Computed values

crystal  space group  method  remark  energy relative to the composition-weighted average of La2Zn2GeSn and La2Zn2GeIn in their P-6m2 forms [meV per atom]
orthorhombic La4Zn4Ge2InSn  #44  hybrid DFT (HSE06)  doubtful: the cell and its end members may not have kept one structure  2.941